DFT results

orthorhombic Cs2Ni3S4 in Fmmm, #69 by DFT-r2SCAN => me* along a 0.81 m_e, b-axis electron effective mass 1.8 m_e, electron effective mass along c 3.5 m_e
trigonal BiIMgO6 in P312, #149 by DFT-r2SCAN => electron eff. mass (ab plane) 0.72 m_e, electron effective mass along c 0.64 m_e
hexagonal CrMoS2Se2 in P-6m2, #187 by r²SCAN+rVV10 => electron eff. mass (ab plane) 1.1 m_e, electron effective mass along c 11 m_e
triclinic Co2Li5Ni3O10 in P-1, #2 by r²SCAN+U => electron effective mass me* at 21° to [110] 1.1 m_e, electron effective mass me* at 8° to [101] 5.2 m_e
triclinic BaSiTe3 in P-1, #2 by r²SCAN+rVV10 => electron effective mass at 13° from the b axis 0.57 m_e, electron effective mass me* at 19° to [101] 1.6 m_e, electron effective mass m* along a direction tilted 23° from the reciprocal axis a* 1.8 m_e
trigonal B2F8NaTl in P-3, #147 by DFT-r2SCAN => electron eff. mass (ab plane) 0.95 m_e, electron effective mass along c 0.89 m_e
monoclinic Na5P3Si in P2_1/c, #14 by DFT-r2SCAN => b-axis electron effective mass 0.61 m_e, me* (⊥ ab) 0.81 m_e, me* along a 2.1 m_e
monoclinic CaO4SiSr in P2_1/m, #11 by DFT-r2SCAN => b-axis electron effective mass 0.44 m_e, electron effective mass me* at 8° from c 0.55 m_e, electron effective mass m* along a direction tilted 8° from the reciprocal axis a* 0.60 m_e
RbKTe in Pnma by r²SCAN+rVV10 => electron effective mass along c 0.27 m_e, me* along a 0.27 m_e, b-axis electron effective mass 0.28 m_e
BaSrAg2S2F2 in P4mm by DFT-r2SCAN => electron eff. mass (ab plane) 0.38 m_e, electron effective mass along c 0.55 m_e
monoclinic Co3MnO16P4 in Pm, #6 by r²SCAN+U => me* along a 3.1 m_e, b-axis electron effective mass 3.5 m_e
SrCo(CO3)2 in P-1 by r²SCAN+U => effective mass of electrons at an angle of 2° to the crystallographic a axis 18 m_e